LaY₃Lu₂N₆ [No. 5] / r²SCAN (remark: doubtful: the cell and its end members may not have kept one structure) / enthalpy of mixing ΔH_mix from the C2/m end members LaY₅N₆ and LaLu₅N₆ 6.646 meV/atom